Calculated properties

r²SCAN run on PtK2As2 (Pnma) finished: atomic volume = 31.8 A^3/atom
r²SCAN+rVV10 run on Ra3MnS5 (P63/m) finished: atomic volume = 26.9 A^3/atom
r²SCAN run on Pt2CaSi2 (I4/mmm), spin polarization neglected finished: atomic volume = 17.4 A^3/atom
r²SCAN run on V3Ti2Si (P63/mmc), spin polarization neglected finished: atomic volume = 14.4 A^3/atom
r²SCAN+rVV10 run on CoRbO2 (I-42d) finished: atomic volume = 15.6 A^3/atom
r²SCAN+rVV10 run on ordered CdI1.75Cl0.25 (P3m1) finished: atomic volume = 34.4 A^3/atom
r²SCAN run on MnScF6 (C2/m) finished: atomic volume = 18.7 A^3/atom
r²SCAN run on ordered ZrHg0.2Zn0.8 (R-3m) finished: atomic volume = 19.1 A^3/atom
r²SCAN run on MgSr2H6 (P-3m1) finished: atomic volume = 12.1 A^3/atom
r²SCAN run on Fe2Sc2SiP (Pmc21) finished: atomic volume = 15.0 A^3/atom
r²SCAN run on Ag2MnGaTe4 (I-4) finished: atomic volume = 30.8 A^3/atom
r²SCAN run on VMnF6 (P21/c) finished: atomic volume = 12.8 A^3/atom